DFT results

With the study of adsorption in HSE06+D4 (starting from r2SCAN+rVV10's structures), we obtain for the (100) face of NaSbI4 (C2/m, no. 12) an energy of adsorption of CO from the D4-corrected HSE06 hybrid functional of -0.02 eV.
Calculations on the (100) face of ullmannite-type IrSbSe (P2_13, no. 198) with the study of adsorption in HSE06+D4 (starting from r2SCAN+rVV10's structures) yield an energy of adsorption of CO from the D4-corrected HSE06 hybrid functional of -2.48 eV.
With the study of adsorption in HSE06+D4 (starting from r2SCAN+rVV10's structures), we obtain for the (010) surface of Li2TlBr5 (Cm) an energy of adsorption of CO from the D4-corrected HSE06 hybrid functional of -0.40 eV.
Calculations on the (100) face of Ag2HgGeTe2S2 (C2, no. 5) with the study of adsorption in HSE06+D4 (starting from r2SCAN+rVV10's structures) yield an energy of adsorption of CO from the D4-corrected HSE06 hybrid functional of -0.24 eV.
With the study of adsorption in HSE06+D4 (starting from r2SCAN's structures), we obtain for the (010) face of molybdenum boron carbide (Cmcm, no. 63) an energy of adsorption of CO from the D4-corrected HSE06 hybrid functional of -1.62 eV.
Calculations on the (1-10) face of BaSrPrNbO6 (P-1, no. 2) (slab: large) with the study of adsorption in HSE06+D4 (starting from r2SCAN's structures) yield an energy of adsorption of CO from the D4-corrected HSE06 hybrid functional of -0.44 eV.
Calculations on the (110) face of chalcopyrite ZGP (I-42d, no. 122) with the study of adsorption in HSE06+D4 (starting from r2SCAN's structures) yield an energy of adsorption of CO from the D4-corrected HSE06 hybrid functional of -0.42 eV.
With the study of adsorption in HSE06+D4 (starting from r2SCAN's structures), we obtain for the (110) surface of K4UO5 (I4/m) (slab: large) an energy of adsorption of CO from the D4-corrected HSE06 hybrid functional of -0.55 eV.
Calculations on the (101) face of paraelectric antimony sulfide iodide with the study of adsorption in HSE06+D4 (starting from r2SCAN+rVV10's structures) yield an energy of adsorption of CO from the D4-corrected HSE06 hybrid functional of -0.21 eV.
Calculations on the (311) face of spinel magnesium thiochromite with the study of adsorption in HSE06+D4 (starting from r2SCAN+rVV10's structures) yield an energy of adsorption of CO from the D4-corrected HSE06 hybrid functional of -0.86 eV.
With the study of adsorption in HSE06+D4 (starting from r2SCAN+rVV10's structures), we obtain for the (010) face of ordered GeTe0.2Se0.8 (Cm, no. 8) an energy of adsorption of CO from the D4-corrected HSE06 hybrid functional of -0.24 eV.
With the study of adsorption in HSE06+D4 (starting from r2SCAN+rVV10's structures), we obtain for the (001) face of LaBi3O4Br4 (Amm2, no. 38) (remark: on one of two sides that nearly tie) an energy of adsorption of CO from the D4-corrected HSE06 hybrid functional of -0.30 eV.
Calculations on the (11-1) face of tripotassium hexachloromolybdate (P2_1/c, no. 14) with the study of adsorption in HSE06+D4 (starting from r2SCAN's structures) yield an energy of adsorption of CO from the D4-corrected HSE06 hybrid functional of -0.22 eV.
Calculations on the (100) surface of Cu3TaTe4 (P-43m) with the study of adsorption in HSE06+D4 (starting from r2SCAN+rVV10's structures) yield an energy of adsorption of CO from the D4-corrected HSE06 hybrid functional of -1.25 eV.
Calculations on the (10-1) face of Pb2Te3 (C2/c, no. 15) with the study of adsorption in HSE06+D4 (starting from r2SCAN+rVV10's structures) yield an energy of adsorption of CO from the D4-corrected HSE06 hybrid functional of -0.22 eV.
With the study of adsorption in HSE06+D4 (starting from r2SCAN+rVV10's structures), we obtain for the (0001) face of SbSiTe3 (R-3, no. 148) an energy of adsorption of CO from the D4-corrected HSE06 hybrid functional of -0.11 eV.